HSE06 run on Mg3HgTe3Se in R3m finished: atomic volume = 32 Å3/atom
r²SCAN+SOC run on Rh2Pd in P-3m1, #164 finished: atomic volume = 14 Å3/atom
HSE06 run on NaMg2AlS4 in I-42m finished: atomic volume = 23 Å3/atom
HSE06 run on LaYO3 in P-6m2 finished: atomic volume = 20 Å3/atom
r²SCAN+rVV10 run on ThNiSi in I4_1md, #109 finished: atomic volume = 19 Å3/atom
HSE06 run on Ca2Pd6Ga in C2/m, #12 finished: atomic volume = 18 Å3/atom
PBEsol run on Cs2PbBr4 in C2/m, #12 finished: atomic volume = 39 Å3/atom
PBEsol run on BaGaAlS4 in P4/nbm, #125 finished: atomic volume = 25 Å3/atom